DFT results

compound; space group; system; theory; result
YPtBi; F-43m; -0.8% uniaxial strain along [001]; DFT-PBEsol; "mass density 11.18 g/cm³; mean NN distance 2.876 Å; minimum distance from Pt to its nearest neighbors 2.876 Å; d_max from Pt to its first coordination shell 2.876 Å; mean transverse strain ε_trans 0.248 %"
MoNiSi; F-43m; on the lattice of NbNiSi; DFT-PBE; magnetic moment 0.55 μ_B/atom